DFT results

HSE06 with spin-orbit coupling run on ScPS (space group Pnma) finished: narrowing of HSE06's band gap by spin-orbit coupling = 0.00 eV
HSE06 with spin-orbit coupling run on WB₂P₄ (space group P6₃mc) finished: narrowing of HSE06's band gap by spin-orbit coupling = 0.05 eV